{"formula": "Al(C2H5)2(EtCp) adsorbed on Al-terminated Ni2Al3(10-11)", "xc": "optB88-vdW//rev-vdW-DF2", "remark": "the same calculation in rev-vdW-DF2 missed its lab check on binding energies; an adsorbate's ring lies on the surface, and has nearly left its metal", "harmonic free energy of adsorption at 10 Pa (200 °C) [eV]": -0.75, "harmonic free energy of adsorption at 10 Pa (300 °C) [eV]": -0.44, "harmonic free energy of adsorption at 10 Pa (400 °C) [eV]": -0.14}
{"formula": "AlH₂(N,N′-dimethylacetamidinate) adsorbed on Al/Ru-terminated RuAl(110)", "case": "Me-amd: N,N'-dimethylacetamidinate", "xc": "rev-vdW-DF2", "remark": "this method missed its lab check on binding energies", "harmonic free energy of adsorption at 10 Pa (200 °C) [eV]": -2.63, "harmonic free energy of adsorption at 10 Pa (300 °C) [eV]": -2.37, "harmonic free energy of adsorption at 10 Pa (400 °C) [eV]": -2.11}